{"compound": "subsurface interstitial H under the Co/Si-terminated CoSi(100) surface", "system": "the most weakly bound atom of an adsorbed layer of 10.3 H atoms/nm² (8 per cell), with the others left on the surface, most stable site 2.15 to 4.3 Å deep", "method": "r²SCAN+rVV10 on rescaled rev-vdW-DF2 geometries", "remark": "the same calculation in rev-vdW-DF2 missed its lab check on pure metals; the slab may have a lower magnetic state; metastable, as a structure with two adatoms bonded lies lower; reference state: metastable, as a structure with two adatoms bonded lies lower", "ΔE vs. H(ads) [eV]": 1.25}
{"compound": "hydrogen interstitial in the subsurface region of Rh(111)", "system": "6 H* per cell, areal density 10.6 nm⁻², weakest-binding one moved to its minimum-energy site 2.15–4.3 Å under the surface, other H* staying adsorbed", "method": "RPBE on rescaled rev-vdW-DF2 geometries", "remark": "the same calculation in rev-vdW-DF2 missed its lab check on pure metals", "ΔE vs. H(ads) [eV]": 0.72}
{"compound": "atomic hydrogen incorporated interstitially just below the Si-terminated (111) facet of NiSi2", "system": "5 H* per cell, areal density 9.8 nm⁻², weakest-binding one moved to its minimum-energy site 2.58–5.16 Å under the surface, other H* staying adsorbed", "method": "BEEF-vdW on rescaled rev-vdW-DF2 geometries", "remark": "the same calculation in rev-vdW-DF2 missed its lab check on pure metals", "ΔE vs. H(ads) [eV]": 1.49}
{"compound": "subsurface interstitial H under the Al/Ir-terminated IrAl(110) surface", "system": "the most weakly bound atom of an adsorbed layer of 9.8 H atoms/nm² (5 per cell), with the others left on the surface, most stable site 2.15 to 4.3 Å deep", "method": "r²SCAN+rVV10 on rescaled rev-vdW-DF2 geometries", "remark": "the same calculation in rev-vdW-DF2 missed its lab check on pure metals", "ΔE vs. H(ads) [eV]": 1.93}
{"compound": "subsurface H_i in MoSi2(112) (tetragonal, Si termination)", "system": "8 H* per cell, areal density 9.7 nm⁻², weakest-binding one moved to its minimum-energy site 2.15–4.3 Å under the surface, other H* staying adsorbed", "method": "rev-vdW-DF2", "remark": "this method missed its lab check on pure metals", "ΔE vs. H(ads) [eV]": 1.19}
{"compound": "interstitial H in the subsurface of Al-terminated θ-CuAl2(001)", "system": "7 H adatoms per cell (9.6 nm⁻²), the most weakly bound one moved to its preferred subsurface site no deeper than 2.15 Å while the rest remain adsorbed", "method": "BEEF-vdW on rescaled rev-vdW-DF2 geometries", "remark": "the same calculation in rev-vdW-DF2 missed its lab check on pure metals", "ΔE vs. H(ads) [eV]": 0.36}
{"compound": "subsurface interstitial H under the Al/Rh-terminated RhAl(110) surface", "system": "the most weakly bound atom of an adsorbed layer of 10.6 H atoms/nm² (8 per cell), with the others left on the surface, most stable site up to 2.15 Å deep", "method": "rev-vdW-DF2", "remark": "this method missed its lab check on pure metals", "ΔE vs. H(ads) [eV]": 1.06}
{"compound": "subsurface interstitial H in stepped Mo(321)", "system": "6 H* per cell, areal density 10.8 nm⁻², weakest-binding one moved to its minimum-energy site 2.15–4.3 Å under the surface, other H* staying adsorbed", "method": "r²SCAN+rVV10 on rescaled rev-vdW-DF2 geometries", "remark": "the same calculation in rev-vdW-DF2 missed its lab check on pure metals", "ΔE vs. H(ads) [eV]": 1.30}
{"compound": "subsurface interstitial H under the Al/Sc-terminated Al3Sc(111) surface", "system": "the most weakly bound atom of an adsorbed layer of 10.3 H atoms/nm² (9 per cell), with the others left on the surface, most stable site up to 2.15 Å deep", "method": "r²SCAN+rVV10 on rescaled rev-vdW-DF2 geometries", "remark": "the same calculation in rev-vdW-DF2 missed its lab check on pure metals", "ΔE vs. H(ads) [eV]": 0.22}